Calculated properties

monoclinic CoSb2 (P21/c), -1.2% uniaxial strain along [100] by LDA -> density of states N(E) averaged over approximately E$_F$ ± 0.4 eV 0.268 states/eV per atom
orthorhombic PbH$_4$ (Cmcm) by PBEsol -> E$_f$ 0.15 eV atom⁻¹
rhombohedral PbMgSSe (R3m) by GLLB-SC -> directionally averaged hole effective mass (harmonic mean) 1.448 mₑ
IrSb3 (Im-3), -1.6% uniaxial strain along [111] by SevenNet-0 (machine-learned potential) -> lowest optical-branch frequency at the BZ center (negative for an imaginary mode) 51.05 cm^-1